Simulation summary

* NbZrTa2Ge2 [No. 107]: PET-MAD-S 1.6 (machine-learned potential) elastic tensor component C44 62.72 GPa, isotropic Poisson ratio (VRH) 0.372
* Ca2Bi2O7 [No. 2]: r²SCAN+rVV10 (remark: doubtful) directional harmonic mean hole mass ⟨1/m_h*⟩⁻¹ 3.184 m₀
* Hf4Ti4BiAsSb2 [No. 38]: GGA-PBEsol ΔE_f -0.54 eV per atom
* Cd3WN4 [No. 121]: GGA-PBEsol frequency of the lowest Γ-point optical mode (negative values denote imaginary frequencies) 85.45 cm-1
* Ba3MgN [No. 221]: PET-MAD-S 1.6 (machine-learned potential) ΔE_f -0.31 eV per atom
* Rh3Pd2PtO6 [No. 12]: HSE ΔE_f -0.75 eV per atom
* CrTiSiC3 [No. 156]: GGA-PBEsol mean density of states in a window of roughly ±0.2 eV centred on E_F 0.417 states/eV per atom, spin polarization near the Fermi level 13.09 %, shear modulus (VRH average) 36.03 GPa, Hill Young's modulus E_H 101.7 GPa, elastic tensor component C11 314.3 GPa, elastic tensor component C12 136.6 GPa
* Hf2IrRh [No. 225]: GGA-PBEsol volume 17.0 Å3/atom
* ordered Mg0.5Zn0.5Hf [No. 99]: vdW-DF2 mean density of states in a window of roughly ±0.2 eV centred on E_F 0.836 states/eV per atom, average band velocity magnitude at E_F 3.367 10⁵ m/s
* CuMgZnAlS4 [No. 82]: LDA ΔE_f -1.06 eV per atom
* RuNiCu2Al4 [No. 47]: MS2 mean density of states in a window of roughly ±0.2 eV centred on E_F 0.307 states/eV per atom
* InAl2 [No. 139]: r²SCAN+SOC volume 19.3 Å3/atom